According to HSE06 on r²SCAN+rVV10 geometries, ZrO2:Ca,Mo (3.12 and 3.12 cat%, respectively) in the monoclinic P21/c phase (zero pressure, one Zr30CaMoO64 SQS) (remark: not checked against measurements) has a computed bandgap (counting any defect levels) of 3.03 eV.
At the DFT-PBEsol level, the band of the Si-O stretch of OH bonded to Si (mixed with the motion of the slab's own bonds; the higher in wavenumber of 2 such; one mode per cell) at the reacting site after the step O-H* + Hf(MeCp)2Me(OMe) → O-Hf(MeCp)2(OMe)* + CH4 on Q³ α-cristobalite SiO2(101) surface (4.9 SiOH nm⁻²) (cell area 1.6 nm²) (remark: not checked against measurements; the product may have lower forms) shows an infrared intensity per cell for polarization perpendicular to the surface of 8.6 km/mol.
At the r²SCAN with a full core hole level, an O atom (neighbours Ga at 1.86 Å (which has 5 O), Zn at 2.13 Å (5 O), In at 2.23 Å (6 O), In at 2.34 Å (6 O)) in amorphous InGaZnO4 (defect-free, quenched sample 6, 1 eV broadening, energy scale calibrated to ZnO's measured peak) (remark: such values missed their lab check; a learned potential made the glass) shows an O K-edge absorption onset at a cross section of 0.25 Mb of 532.03 eV, an O K-edge absorption centroid position in the 528–548 eV window of 538.55 eV, a photon energy of the 1st of 3 absorption maxima at the oxygen K edge of 534.2 eV, an O K-edge XAS peak position (peak 2 of 3) of 540.3 eV and an oxygen K-edge NEXAFS peak position (3rd peak out of 3) of 544.7 eV.
According to ωB97M-V//ωB97X-D3(BJ), gaseous RuCp(SiH3)(CO) (name: carbonyl(cyclopentadienyl)(silyl)ruthenium) (remark: not checked against measurements) has a VIE of 7.89 eV, an adiabatic ionization potential of 7.19 eV, a vertical first electron affinity of 0.43 eV, an AEA (anion rearranges) of 1.29 eV and an E(neutral) − E(anion) at the rearranged anion geometry of 2.22 eV.